Within SevenNet-0 (machine-learned potential), NbWRh$_3$Co$_3$ (space group P$\bar{4}$m2) is found to have a ΔE$_f$ of -0.2 eV/atom.
Within PET-OMAD-S (machine-learned potential), InGa$_2$N$_2$Sb (space group P3m1) is found to have a ΔE$_f$ of -0.3 eV/atom.
NiP2SiSe6 (space group C2) was studied in rev-vdW-DF2, where its ΔE$_f$ equals -0.1 eV/atom.
HfWO$_5$ (space group I4mm) was studied in DFT-PBE (remark: doubtful: it includes the strain energy of another functional's geometry), where its ΔE$_f$ equals -2.7 eV/atom.
PbZn$_4$S$_5$ (space group R3m) was studied in PW91, where its ΔE$_f$ equals -0.7 eV/atom.
Within PET-OMat-S (machine-learned potential), Ni$_3$N (nickel nitride) (space group P6$_3$22) is found to have a ΔE$_f$ of 0.0 eV/atom.
In$_5$AlP$_3$As$_3$ (space group P3m1) was studied in DFT-PBEsol, where its ΔE$_f$ equals -0.2 eV/atom.
Pb$_3$ZrNb$_2$O$_9$ (space group Cm) was studied in DFT-r2SCAN (remark: doubtful: it includes the strain energy of another functional's geometry), where its ΔE$_f$ equals -2.3 eV/atom.